First-principles data

compound  case  theory  remark  site-averaged hafnium effective coordination number  ⟨d_bond⟩ of Hf [Å]  average Bader charge of Hf [e]  average change in bond vectors far from the dopants [Å]
a free-standing (110) film of 6 cation layers cut from rutile (P42/mnm) TiO2  2×1 cell, bare, doped with 1 Hf for Ti per 38 Å² cell, dopants in the second cation layer  r2SCAN+rVV10  not checked against measurements  5.8  2.049  2.63  0.01